a-InGaZnO (In:Ga:Zn = 3:1:1) with one O atom replaced by N (first shell of the O site before the defect is introduced: Zn at 1.92 Å, In at 2.06 and 2.08 Å) was studied in HSE06 (relaxed in HSE06) (remark: a learned potential made the glass; not checked against measurements, and a related check on crystals missed; the RPA puts such levels lower in energy; one site in one model; includes a lasting rearrangement of the glass), where its Ec − ε(−/+) equals 0.50 eV.
Within r2SCAN+rVV10, the ligand transfer F* + AlCl(CH3)2 → CH3* + AlFCl(CH3), which hands CH3 to a top Ga atom (originally bonded to 3 F and 2 O; already with 2 CH3 in place of as many F; already 2.8 Å from its original site) on fluorinated β-Ga₂O₃ (010) surface with an F coverage of 11.6 nm⁻² (1.37 nm² slab cell) (remark: not checked against measurements; other bonds change too; the surface is metastable, as it has a lower form) is found to have a reaction energy from the separated reactants to the separated products of -0.34 eV.
A surface Zr atom (bonded to 6 O, and to Cl of the adsorbate; 1.1 Å below the adsorbate-free surface's top heavy atom; one of 2 alike) beside intact adsorbed TaCl5 on bare monoclinic ZrO2(-111) (coverage 0.75 per nm²) was studied in r2SCAN ΔSCF on r2SCAN+rVV10 geometries (remark: its lab check passed, but had no case like this; less sure for a transition metal in a compound), where its XPS chemical shift of Zr 3d5/2 from the substrate component equals 0.08 eV, its initial-state contribution to the Zr 3d5/2 core-level shift relative to the substrate peak equals 0.10 eV and its Zr 3d5/2 final-state shift vs. the substrate line equals -0.02 eV.
gaseous PMe2(tBu) (name: (tert-butyl)dimethylphosphine) was studied in r2SCAN-D4//ωB97X-D3(BJ) (remark: not checked against measurements), where its adiabatic ionization energy equals 7.25 eV.
Within r²SCAN, Sc on B's site in Al7BN8 in Cm (an ordered alloy) (remark: this charge state isn't settled) is found to have a shortest Sc–N bond length, q = -2 of 2.05 Å and a displacement of Sc from the lattice site in charge state -2 of 0.17 Å.
Within RPBE, an ordered alloy with aluminum at a site fraction x = 1/16 on the copper sublattice of copper in Fm3̄m (charge-neutral Cu₁₅Al supercell (Im-3m)) is found to have a mean a-axis lattice parameter in terms of the host cell of 3.687 Å.
Within PBE0-D3(BJ)//ωB97X-D3(BJ), the gas-phase protolysis SiHI2OCH3 + CH3OH → SiI2(OCH3)2 + H2 is found to have a ΔrH(298 K) of -97.6 kJ/mol.
Within HSE06//r2SCAN+rVV10, pristine rutile SnO₂(110) after substitution of 2 Br for each of 7.0 O/nm² (1.29 nm² slab cell) (remark: a rebuilt layer, which a real surface needn't reach; sensitive to the slab's thickness) is found to have a shift of the vacuum level from the unmodified surface, relative to the potential deep in the slab of -0.07 eV.
ferroelectric orthorhombic (Pca2_1) Hf₀.₅Zr₀.₅O₂(111) sandwiched between short-circuited Ir(111) electrodes (6 cation planes thick, ordered alloy, fcc Ir strained to fit the film, abrupt single-domain model, polarization counted from cubic fluorite, with 1/2 O added for each outermost cation at its top interface, polarized toward the top interface, at the interface that the polarization points toward) was studied in r2SCAN+rVV10 (remark: not checked against measurements), where its out-of-plane separation Δz between the film's outermost cations and the electrode's terminating plane equals 3.04 Å, its rumpling of the electrode's first atomic plane equals 0.17 Å, its net charge of the nearer electrode half by Bader partitioning, normalised to interface area equals 2.45 e/nm², its average Bader charge per O atom in the film's outermost O layer equals -1.19 e and its furthest extent of the film's oxygen beyond its last cation layer towards the electrode equals 1.50 Å.
Within ωB97X-D3(BJ), the prereaction complex for the insertion SiH₂I₂(g) + SiHCl(g) → SiH₂ClSiHI₂(g) (spin multiplicity 1) is found to have a Si–H distance (bond broken in the reaction) of 1.47 Å, a Mayer bond order of the Si–H bond broken in the reaction of 0.94, an interatomic distance for the Si-Si bond made in the reaction of 3.75 Å, a MBO(Si–Si) for the bond made in the reaction of 0.02, a r(Si–H) for the bond made in the reaction of 3.48 Å and a Mayer bond order of the Si–H bond formed in the reaction of 0.00.
Within HSE06 on r2SCAN geometries, a Ga atom (bonded to 5 O; to 4 O without the defect; 2.41 Å from the defect) at interstitial H (charge -1; as a hydroxyl; nearest metals Ga at 2.4 Å, Ga at 2.4 Å, Ga at 2.5 Å, In at 2.6 Å and Ga at 2.8 Å) in amorphous In-Ga-Zn-O (In:Ga:Zn = 1:4:1) (remark: such values missed their lab check; a learned potential made the glass; metals trap two of the electrons, and in HSE06 such forms are almost never as stable as charge +1; includes a lasting rearrangement of the glass) is found to have a ⁷¹Ga QCC (C_Q) of 17.7 MHz.
Within LAK on r2SCAN geometries, an O atom (bonded to 4 Ga; 2.62 Å from the defect) at an O vacancy holding one H (charge +1; as H on metal; the missing O was bonded to 3 Ga; nearest metals Ga at 1.8 Å, Ga at 1.8 Å, Ga at 2.0 Å, Zn at 2.9 Å and Ga at 3.0 Å) in amorphous Ga-Zn oxide (Ga:Zn = 5:1) (remark: such values missed their lab check; a learned potential made the glass; the sign means little, as η is near 1) is found to have a ¹⁷O quadrupole coupling C_Q (eQV_zz/h) of 2.29 MHz.